First-principles data

disilicon dinitride oxide (#36) / DFT (PBEsol) / maximum distance from O to its first-shell neighbors 1.633 Å